Computed values

r²SCAN+rVV10 predicts that 6R-tantalum disulfide has a Ta 5d PDOS at EF (states/eV/Ta atom) of 1.17 and a S 3p PDOS at EF (states/eV/S atom) of 0.18.
DFT (r2SCAN) gives Pu2Rh3Ga (R-3m, #166) an average atomic basin volume of plutonium from Bader analysis of 19.4 Å3, an average atomic basin volume of rhodium from Bader analysis of 18.3 Å3 and an average atomic basin volume of gallium from Bader analysis of 13.3 Å3.